DFT results

Crystal  Symmetry  Case  Functional  Remark  Result
WNi2  #191  -  DFT (LDA)  -  lowest optical phonon at the zone centre (negative if imaginary) 107.6 cm⁻¹
Be4Se3O  P-43m  -  N12  -  lowest optical phonon at the zone centre (negative if imaginary) 152.4 cm⁻¹; mean electronic relative permittivity 5.884; long-wavelength refractive index (mean over directions) 2.426; birefringence (extraordinary less ordinary index) 0.000
In3Al2SbS6  C2/m  -  DFT (r2SCAN)  -  lowest optical phonon at the zone centre (negative if imaginary) -49.03 cm⁻¹
Ba2AgO2F  R-3m  -  hybrid DFT (HSE06)  -  lowest optical phonon at the zone centre (negative if imaginary) 41.24 cm⁻¹
Au3Cu  Pm-3m  +3.6% shear strain between [110] and [001]  HISS  -  lowest optical phonon at the zone centre (negative if imaginary) 83.64 cm⁻¹
PdPt5Fe2  #139  -  DFT (r2SCAN)  not the ground state  lowest optical phonon at the zone centre (negative if imaginary) 46.46 cm⁻¹
Nb2Ru  #140  at the lattice parameters of Nb2Fe  HISS  -  lowest optical phonon at the zone centre (negative if imaginary) 105.7 cm⁻¹
Cd5SSe3Te  #160  -  DFT (PBEsol)  -  lowest optical phonon at the zone centre (negative if imaginary) 21.74 cm⁻¹
CaIr2SiPb  I4mm  on the lattice of CaIr2SiGe  hybrid DFT (HSE06)  -  lowest optical phonon at the zone centre (negative if imaginary) 106.9 cm⁻¹
Mg3Te2Se  #71  -  DFT (PBEsol)  -  lowest optical phonon at the zone centre (negative if imaginary) 66.86 cm⁻¹
Sc2PBi  #194  under 0.5 GPa  hybrid DFT (HSE06)  -  lowest optical phonon at the zone centre (negative if imaginary) 60.74 cm⁻¹
CdHg4Te5  #160  -  DFT (r2SCAN)  -  lowest optical phonon at the zone centre (negative if imaginary) 16.11 cm⁻¹; mean lattice thermal conductivity at 300 K 1.041 W/(m K); lattice thermal conductivity across the c axis at 300 K 1.163 W/(m K); mean lattice thermal conductivity at 300 K with a single isotope of each element 1.044 W/(m K)
MoGe  #198  -  DFT (PBEsol)  -  lowest optical phonon at the zone centre (negative if imaginary) 105.9 cm⁻¹
GeSbS3  #148  -  DFT (LDA)  -  lowest optical phonon at the zone centre (negative if imaginary) 43.26 cm⁻¹
SrCo2As2  #139  -  DFT (r2SCAN)  -  lowest optical phonon at the zone centre (negative if imaginary) 112.2 cm⁻¹
Ti2TaNbCu8  #12  -  DFT (r2SCAN)  -  lowest optical phonon at the zone centre (negative if imaginary) 82.36 cm⁻¹
MnInNO  #26  at the lattice parameters of MgInNO  DFT (r2SCAN)  -  lowest optical phonon at the zone centre (negative if imaginary) 63.62 cm⁻¹
Sc3As2S  #164  +3.6% (0001) biaxial strain  DFT (LDA)  -  lowest optical phonon at the zone centre (negative if imaginary) 120.9 cm⁻¹
SrO2 (strontium dioxide)  #63  -  DFT (r2SCAN)  -  lowest optical phonon at the zone centre (negative if imaginary) 94.01 cm⁻¹
Ti4PtZn  #65  at the lattice parameters of Hf4PtZn  hybrid DFT (HSE06)  -  lowest optical phonon at the zone centre (negative if imaginary) -86.03 cm⁻¹
TaCo2Ga  #225  -3.6% (001) biaxial strain  DFT (PBEsol)  -  lowest optical phonon at the zone centre (negative if imaginary) 158.2 cm⁻¹
Cu4ZnAl  #12  +1.5% (100) biaxial strain, out-of-plane dimension fixed  DFT (r2SCAN)  doubtful: it relaxed to a cell whose proportions differ from the given one's by over 8%  lowest optical phonon at the zone centre (negative if imaginary) 104.7 cm⁻¹
HfTiSSe3  #156  under 1.5 GPa  rVV10  -  lowest optical phonon at the zone centre (negative if imaginary) 30.78 cm⁻¹
PdAs2 (palladium diarsenide)  #15  -  DFT (PBEsol)  -  lowest optical phonon at the zone centre (negative if imaginary) 69.37 cm⁻¹; mean lattice thermal conductivity at 300 K 13.82 W/(m K); mean lattice thermal conductivity at 300 K with a single isotope of each element 14.03 W/(m K)